Computed values

## SiH3Br + AlH3 → SiH4 + AlH2Br ligand-exchange transition state in the gas phase, on the S = 0 spin surface
ωB97X-D3(BJ) results
Si-Br distance (breaking bond): 2.52 Å
Si-Br Mayer bond order (breaking bond): 0.62
Al-H distance (breaking bond): 1.67 Å
Al-H Mayer bond order (breaking bond): 0.46
Si-H distance (forming bond): 1.71 Å
Si-H Mayer bond order (forming bond): 0.46

## bare TiO2 anatase (101), reaction Ti(NMe2)3* → Ti(NMe2)2* + NMe2* (further dissociation; following Ti(NMe2)4 → Ti(NMe2)3* + NMe2*; the grafted Ti is bonded to three O of the surface), calculated in a cell of 1.16 square nanometers
r2SCAN+rVV10 results
remark: not checked against measurements
activation barrier: 1.46 eV
reverse barrier: 0.35 eV

## wurtzite ZnO(0001) with a bridging hydroxyl coverage of 5.6 OH/nm², reaction O-SnI3* + H2O → O-SnI2(OH)* + HI (co-reactant's ligand exchange; following O-H* + SnI4 → O-SnI3* + HI; the grafted Sn is bonded to two O of the surface; one surface proton has also moved), cell cross-section 1.08 nm² parallel to the surface
ωB97M-V//r2SCAN+rVV10 results
remark: not checked against measurements; the polar slab has an unscreened field
adsorption energy before reaction (negative if bound): -1.31 eV
reaction energy (from the separated reactants to the separated products, at the best site found): 0.96 eV

## F_i defect in amorphous Ga-Zn oxide, cation ratio Ga:Zn = 1:5, q = -1, μ3-fluoride, Ga–F = 2.00 Å, Zn–F = 2.04 and 2.30 Å
r2SCAN meta-GGA results
remark: a learned potential made the glass
highest harmonic wavenumber of the defect's atoms, with the host held: 370 cm-1
Bader charge of that F: -0.80 e